{"formula": "SiOCN (amorphous, 11 at% H, model formula Si40O40N18C10H14)", "case": "reaction Si-N + HBr → Si-Br + H-N of one molecule with one Si-N bond, single representative site, d(Si–N) = 1.73 Å, attacked Si coordination: 3 O + 1 N, leaving N coordination: 3 Si, ∠Si–N–Si = 115° and 122° to the breaking bond", "xc": "transition-state theory on r2SCAN+rVV10", "remark": "not checked against measurements; the glass is a bond-switching model; may be several orders of magnitude too high; the highest of 2 saddles; no tunnelling or back reaction", "decadic logarithm of the rate coefficient in s⁻¹ for a molecule in the site neighbouring the bond at 25 °C": -27.3, "log10(r/s⁻¹) for the per-bond rate r at 25 °C and an equilibrium gas pressure of 1 bar": -27.6}
{"formula": "B diffusion toward the bulk at the tetragonal WSi2(112) surface with Si termination", "case": "B areal density 1.2 nm⁻², from the energetically preferred site in the top 2.15 Å to that 2.15–4.3 Å below the surface", "xc": "BEEF-vdW + harmonic transition-state theory on rescaled rev-vdW-DF2 geometries and vibrations", "remark": "not checked against measurements; a lower route may have been missed; the saddle leads to a state with a displaced host atom", "log₁₀(k/s⁻¹) at 200 °C": -0.2, "log₁₀(k/s⁻¹) at 300 °C": 2.1, "log₁₀(k/s⁻¹) at 400 °C": 3.7}
{"formula": "H diffusion into the Mo(100) surface", "case": "at 10.1 H nm⁻² (8 in the cell), for the most weakly bound adatom with the others left on the surface: lowest-energy surface site → lowest-energy site down to 2.15 Å, tunneling ignored", "xc": "rev-vdW-DF2 + harmonic transition-state theory", "remark": "not checked against measurements; the saddle leads to a state with another adatom moved", "log₁₀(k/s⁻¹) at 200 °C": 1.9, "log₁₀(k/s⁻¹) at 300 °C": 3.8, "log₁₀(k/s⁻¹) at 400 °C": 5.3}
{"formula": "N out-diffusion at Al-terminated Al3Ti(110)", "case": "adsorbed nitrogen at 5.7 atoms per nm² (4 per cell), only the most loosely bound atom below the surface, moving from its most favorable site between 2.15 and 5 Å deep to the most favorable one at most 2.15 Å deep", "xc": "r2SCAN+rVV10 + harmonic transition-state theory on rescaled rev-vdW-DF2 geometries and vibrations", "remark": "not checked against measurements; a lower route may have been missed", "log₁₀(k/s⁻¹) at 200 °C": 2.6, "log₁₀(k/s⁻¹) at 300 °C": 4.4, "log₁₀(k/s⁻¹) at 400 °C": 5.7}